{"compound": "BeMo2B", "space_group": "No. 38", "system": "(102) slab", "method": "r²SCAN", "surface energy σ [J m⁻²]": 3.5}
{"compound": "VTiLiO4", "space_group": "No. 74", "method": "r2SCAN+U", "heat of formation [eV atom⁻¹]": -2.8}
{"compound": "Sc6CoTbI12", "space_group": "No. 148", "method": "r2SCAN+rVV10", "density ρ [g/cm3]": 5.05, "energy relative to the most stable decomposition products [meV per atom]": -7}
{"compound": "GdNa2Cl5", "space_group": "No. 62", "method": "r²SCAN", "average volume per atom [Å³ per atom]": 24}
{"compound": "V8Y7SbO32", "space_group": "No. 82", "system": "(101) slab", "method": "r²SCAN", "surface energy σ [J m⁻²]": 1.0}
{"compound": "MgCs4Cl6", "space_group": "No. 167", "method": "EOM-CCSD", "mean F-center absorption energy (EOM-CCSD) [eV]": 2.40, "position of the lowest-energy component of the F-center band from equation-of-motion CCSD [eV]": 2.02, "energy splitting ΔE of the F center's optical absorption band in EOM-CCSD [eV]": 0.76}
{"compound": "InTi4N2", "space_group": "No. 63", "system": "neutral missing N atom (v_N), N-rich", "method": "r²SCAN", "ΔEf [eV]": 4.4}
{"compound": "CrLa31", "space_group": "No. 221", "method": "r²SCAN", "average volume per atom [Å³ per atom]": 37}
{"compound": "VGa2O4", "space_group": "No. 91", "method": "r2SCAN+U", "compression modulus [GPa]": 202}
{"compound": "Sn3Co", "space_group": "No. 64", "method": "r2SCAN+rVV10", "compression modulus [GPa]": 66}
{"compound": "Zr3MgN", "space_group": "No. 63", "system": "(010) slab", "method": "r²SCAN", "E_vac − EF [eV]": 3.4}
{"compound": "Ce2Nd2O7", "space_group": "Fd-3m", "method": "HSE06", "average volume per atom [Å³ per atom]": 15}
{"compound": "MnCa2F6", "space_group": "No. 139", "system": "(103) slab", "method": "r2SCAN+U+rVV10", "semi-local DFT ionization potential (IP) [eV]": 6.91, "semilocal EA [eV]": 1.69}
{"compound": "Y2ReAl3", "space_group": "R-3m", "method": "r²SCAN", "calculated energy gap [eV]": 0.0}
{"compound": "GaFe3Ge2", "space_group": "No. 191", "method": "r²SCAN", "average volume per atom [Å³ per atom]": 15}
{"compound": "PdLaSb", "space_group": "No. 194", "method": "r2SCAN+rVV10", "calculated energy gap [eV]": 0.0}
{"compound": "α-manganese sulphate", "method": "r2SCAN+U", "compression modulus [GPa]": 68}
{"compound": "ZnSiAsP", "space_group": "No. 24", "method": "HSE06", "calculated energy gap [eV]": 1.8}
{"compound": "In4Se5S", "space_group": "No. 12", "method": "r2SCAN+rVV10", "shear elastic modulus [GPa]": 26, "Young modulus [GPa]": 65}
{"compound": "GaAu2Mg", "space_group": "No. 194", "method": "r2SCAN+rVV10", "shear elastic modulus [GPa]": 43, "Young modulus [GPa]": 114}
{"compound": "rhombohedral AlBiO3", "method": "r2SCAN+rVV10", "density ρ [g/cm3]": 8.59, "energy relative to the most stable decomposition products [meV per atom]": 29, "cohesive energy (E_coh) [eV atom⁻¹]": 5.29, "experiment": "density 8.201 g/cm³ (perovskite, from unit-cell volume)"}
{"compound": "B19 VPt", "space_group": "Pmma", "method": "r²SCAN", "net magnetization [μ_B/atom]": 0.0}
{"compound": "In2CuPS2", "space_group": "No. 119", "method": "r²SCAN", "net magnetization [μ_B/atom]": 0.0}
{"compound": "RhAgTe4", "space_group": "No. 14", "method": "r²SCAN", "density ρ [g/cm3]": 7.81, "energy relative to the most stable decomposition products [meV per atom]": 5, "cohesive energy (E_coh) [eV atom⁻¹]": 3.16, "DOS at the Fermi level [per eV per atom]": 0.34}